DFT results

Formula & Symmetry & Method & Result \\
\hline
TaNb3Bi4 & Pmm2 & PET-MAD-S 1.6 (machine-learned potential) & shear modulus (Hill average) 63.60 GPa; Young's modulus (Hill average) 162.6 GPa \\
Cu$_{4}$SnAs$_{10}$ & R3m, rhombohedral & MACE-MPA-0 (machine-learned potential) & shear modulus (Hill average) 15.97 GPa; Young's modulus (Hill average) 42.99 GPa; elastic constant C11 67.34 GPa; elastic constant C12 32.23 GPa; elastic constant C13 33.19 GPa; elastic constant C33 88.72 GPa \\